formula, symmetry, case, method, remark, net magnetic moment [μB/atom]
FeNi4Zn3, P4/mmm, -1% biaxial strain in the (001) plane, r²SCAN, -, 0.5
BeFe2Si, P4/mmm, -, GGA-PBEsol, -, 0.3
PtPdNiGa, "Pmmm, orthorhombic", -, GGA-PBEsol, -, 0.1
C8H32B6CrO2, "P2_1/c, monoclinic", under an applied pressure of 4.5 GPa, r²SCAN+SOC, "not the ground state; doubtful: the run may have ended in a false, metastable or unconverged electronic or spin state", 0.0
NbV2Se4Te2, "P3m1, trigonal", in the NbMo2Se4Te2 lattice, HSE06+D3(BJ), -, 0.3
MoPt3, "Pm-3m, cubic", (001) in-plane biaxial strain of +0.75%, r²SCAN, -, 0.5
Mn3Fe2Pd, "P3m1, trigonal", in the Mn3Fe2Ni lattice, HSE, -, 3.2
PdFe2Te4, "C2/m, monoclinic", -, HSE, -, 0.8
NpAl3, "Pm-3m, cubic", +1.5% [110] uniaxial strain, LDA+SOC, not the ground state, 0.8
MnFe4Pt3, "Pm, monoclinic", (001) in-plane biaxial strain of -2%, HSE, -, 0.0
K3Ni2ZnF9, "P6_3/mmc, hexagonal", -, PBE+U, -, 0.3
W5Mn3, "I4/mmm, tetragonal", -, LDA, -, 0.1
Ba2FePbO6, Fm-3m, at 3 GPa, LDA+U+SOC, not the ground state, 0.4
ZrTaTi2V2Ru2, "P-4m2, tetragonal", -, r²SCAN+D3(BJ), -, 0.0
TiNi6Zn, "P-6m2, hexagonal", -, rev-vdW-DF2, -, 0.1
CoCuO4, "I4_1md, tetragonal", under an applied pressure of 8 GPa, MS0, "doubtful: the run may have ended in a false, metastable or unconverged electronic or spin state", 0.4
LiSmS2, "P4/mmm, tetragonal", -, GGA-PBEsol, -, 1.2
FeCoPd6, P4/mmm, "-2.25% biaxial strain in the (001) plane, other dimensions held", HSE, -, 1.0
Co2Pd2Cu3, "Imm2, orthorhombic", "uniaxial strain ∥ [100]: +2%, transverse dimensions constant", HSE, -, 0.7
SrNiMnGe2, I-4m2, -, r²SCAN, -, 0.7
Li3CoC4, "Immm, orthorhombic", -, r²SCAN+rVV10, -, 0.0
Fe4CoPd2Ni, I4/mmm, -, LDA, -, 1.6
CrIr, P4/mmm, on the lattice of VIr, r²SCAN, -, 1.2
Mo15Co, "Pm-3m, cubic", -, LDA, -, 0.1